RPBE run on ZrCo3B2 [P6/mmm] (remark: not checked against measurements; the lattice has imaginary phonons at 295 K in one or more functionals) finished: Fermi surface area summed over both spins = 30.1 Å⁻², mean Fermi velocity = 4.13 ×10⁵ m/s, density of states at the Fermi level = 0.613 states/(eV atom)
r²SCAN + spin-orbit coupling run on Heusler Pd2ScAl [Fm-3m] (remark: not checked against measurements; the lattice has imaginary phonons at 295 K in one or more functionals) finished: Fermi surface area summed over both spins = 31.2 Å⁻², mean Fermi velocity = 6.92 ×10⁵ m/s, density of states at the Fermi level = 0.461 states/(eV atom)
RPBE run on CaZn2Al2 [I4/mmm] (remark: not checked against measurements) finished: Fermi surface area summed over both spins = 25.5 Å⁻², mean Fermi velocity = 9.18 ×10⁵ m/s, density of states at the Fermi level = 0.368 states/(eV atom)
TASK run on B2 AuMg (remark: not checked against measurements) finished: Fermi surface area summed over both spins = 34.8 Å⁻², mean Fermi velocity = 15.6 ×10⁵ m/s, density of states at the Fermi level = 0.248 states/(eV atom)
GGA-PBEsol run on L10 ZnPt [P4/mmm, no. 123] (remark: not checked against measurements) finished: Fermi surface area summed over both spins = 29.2 Å⁻², mean Fermi velocity = 12.0 ×10⁵ m/s, density of states at the Fermi level = 0.219 states/(eV atom)
HSE06 run on PtAg3 [Pm-3m] (remark: not checked against measurements) finished: Fermi surface area summed over both spins = 28.9 Å⁻², mean Fermi velocity = 12.7 ×10⁵ m/s, density of states at the Fermi level = 0.264 states/(eV atom)
RPBE run on Au2Nb [P6/mmm, no. 191] (remark: not checked against measurements; the lattice has imaginary phonons at 295 K in one or more functionals) finished: Fermi surface area summed over both spins = 17.2 Å⁻², mean Fermi velocity = 6.95 ×10⁵ m/s, density of states at the Fermi level = 0.312 states/(eV atom)
r²SCAN run on Al2Y [Fd-3m] (remark: not checked against measurements) finished: Fermi surface area summed over both spins = 17.5 Å⁻², mean Fermi velocity = 4.96 ×10⁵ m/s, density of states at the Fermi level = 0.579 states/(eV atom)
r²SCAN run on NiBe [Pm-3m] (remark: not checked against measurements; the lattice has imaginary phonons at 295 K in one or more functionals) finished: Fermi surface area summed over both spins = 40.0 Å⁻², mean Fermi velocity = 6.61 ×10⁵ m/s, density of states at the Fermi level = 0.606 states/(eV atom)
HSE06 run on V2B3 [Cmcm] (remark: not checked against measurements) finished: Fermi surface area summed over both spins = 29.7 Å⁻², mean Fermi velocity = 5.29 ×10⁵ m/s, density of states at the Fermi level = 0.320 states/(eV atom)
LAK run on Ca2MgPt2 [Immm] (remark: not checked against measurements) finished: Fermi surface area summed over both spins = 20.7 Å⁻², mean Fermi velocity = 7.71 ×10⁵ m/s, density of states at the Fermi level = 0.400 states/(eV atom)
r²SCAN + spin-orbit coupling run on Heusler AlHfNi2 [Fm-3m, no. 225] (remark: not checked against measurements) finished: Fermi surface area summed over both spins = 31.0 Å⁻², mean Fermi velocity = 4.31 ×10⁵ m/s, density of states at the Fermi level = 0.663 states/(eV atom)